crystal & space group & system & theory & remark & A$_{iso}$(⁶⁹Ga) [MHz] & ⁶⁹Ga anisotropic hyperfine parameter b (A∥ = a + 2b) [MHz] \\
\hline
GaN & - & N$_\text{i}$-Si$_\text{Ga}$ pair, charge +1, spin 1/2, about Cs symmetry, nucleus: Ga with 4 N at 1.96 Å, 2.9 Å from the atom with the most spin & r2SCAN on HSE06 geometries & the isotropic part lacks core polarization; in a test radical the isotropic part was over 25% off the all-electron value & -9.38 & 0.72 \\
β-Ga2O3 & C2/m & Sr on Ga's site, charge +1, spin 1, on the Ga site with 6 O at a mean 2.00 Å, about Cs symmetry, nucleus: Ga with 4 O at 1.82 to 1.87 Å, 2.9 Å from the atom with the most spin, mean of 2 alike & HSE & a lower, rearranged state exists; the isotropic part lacks core polarization & -18.3 & -0.38 \\